- LaBiAl2O6 (I-42m), (001) plane strained biaxially by +1.5%: GGA-PBE strain normal to the (001) plane -1.233 %
- Fe2Pt3Ni3 (P-4m2), (001) plane strained biaxially by -2%: GGA-PBEsol strain normal to the (001) plane 2.239 %
- ScInSe3 (I-4m2), (001) plane strained biaxially by -3%: GGA-PBEsol strain normal to the (001) plane 1.476 %
- defect chalcopyrite HgGa2Se4 (I-4), (001) plane strained biaxially by -2%: r²SCAN strain normal to the (001) plane 2.224 %
- Ba2ScTaO6 (P4/mmm), (001) plane strained biaxially by -3.6%: GGA-PBE strain normal to the (001) plane 2.621 %
- PbCdGeS4 (I-4), -1.2% biaxial strain in the (001) plane: GGA-PBEsol strain normal to the (001) plane 2.630 %
- tetragonal SiS2, (001) plane strained biaxially by -0.8%: GGA-PBE strain normal to the (001) plane 0.797 %
- Hg2SSe (P-4m2), (001) plane strained biaxially by +1%: GGA-PBE strain normal to the (001) plane -1.491 %
- Sr2TiRuO6 (I4/m), (001) plane strained biaxially by +1%: GGA-PBE strain normal to the (001) plane -0.689 %
- tetragonal SnO, (001) plane strained biaxially by -2%: r2SCAN+D3(BJ) strain normal to the (001) plane 1.115 %
- CsKY2Cd2N4 (I-42m), (001) plane strained biaxially by -1.6%: GGA-PBEsol strain normal to the (001) plane 0.627 %
- CoIn3 (P4_2/mnm), (001) plane strained biaxially by -1.5%: GGA-PBEsol strain normal to the (001) plane 1.518 %
- Sc3InAl2N6 (P4mm), +1.6% biaxial strain in the (001) plane: GGA-PBE strain normal to the (001) plane -1.216 %
- PtCu3Al4 (P4/mmm), (001) plane strained biaxially by -1.5%: GGA-PBEsol strain normal to the (001) plane 2.260 %
- MgAl2S2Se2 (I4_1md), (001) plane strained biaxially by +1.2%: GGA-PBEsol strain normal to the (001) plane -1.618 %
- cassiterite (SnO2), (001) plane strained biaxially by +3%: DFT-LDA strain normal to the (001) plane -1.913 %